r²SCAN gives NaCrPu2N4 in No. 63 a N(EF) of 0.39 per eV per atom.
r²SCAN predicts that Co2SnAs in No. 14 has a N(EF) of 0.099 per eV per atom.
r²SCAN predicts that Ca5(O2)(PO4)3 in No. 176 has a N(EF) of 0.052 per eV per atom.
r²SCAN gives SrCaAg2 in P4/mmm a N(EF) of 0.77 per eV per atom.